Simulation summary

We ran PET-OMat-S (machine-learned potential) on the As_Si defect in Sc2SiTe [No. 166] (1 of 7 replaced) and found that its substitutional energy is -1.75 eV.

We ran vdW-DF2 on the Hf_Sc defect in ScNi2 [No. 227] (1 of 8 replaced) (remark: doubtful: it includes the strain energy of another functional's geometry) and found that its substitutional energy is 0.26 eV.

When the Y_Nb defect (6-fold site) in Nb3B2 [No. 127] (1 of 18 replaced) is calculated with r²SCAN, the substitutional energy is 2.51 eV.

We ran LDA on the As_Sn defect in Ca6Sn2NF [No. 139] (1 of 6 replaced) (remark: doubtful: it includes the strain energy of another functional's geometry) and found that its substitutional energy is -0.01 eV.

We ran LDA on Bi substituting for Se in CuGePSe [R3m] (1 in 13) (remark: doubtful: it includes the strain energy of another functional's geometry) and found that its substitutional energy is 1.78 eV.

We ran HSE06+D3(BJ) on the Sb_Ta defect in TaCl4 [No. 12] (1 of 12 replaced) and found that its substitutional energy is 3.46 eV.

We ran r²SCAN on the Hg_In defect in Ca2Zn3In [No. 8] (1 of 4 replaced) and found that its substitutional energy is 0.05 eV.

We ran MACE-MPA-0 (machine-learned potential) on the Se_S defect (site 1 of 3) in La3CrAlS7 [No. 173] (1 of 14 replaced) and found that its substitutional energy is 0.51 eV.